Simulation summary

1. Zr2GeSiO8 (C2/m): B3PW91 theoretical band gap 3.26 eV
2. CdNi2Ba (R-3m): HSE06 bulk modulus 53 GPa
3. cubic K2SiH6 (Fm-3m): PBEsol Poisson's ratio (Hill average) 0.248, longitudinal speed of sound in a polycrystal 4.745 km/s, transverse speed of sound in a polycrystal 2.745 km/s, elastic Debye temperature 391.7 K
4. γ′-GaSe: TASK theoretical band gap 2.17 eV; vs observed: GaSe (phase not stated): band gap = 2.0 eV